| Crystal | Symmetry | Method | Product of resistivity and electron mean free path along the least favourable axis [×10⁻¹⁶ Ω m²] |
|---|---|---|---|
| BLaPd4 | P6/mmm | DFT (r2SCAN) | 43.0 |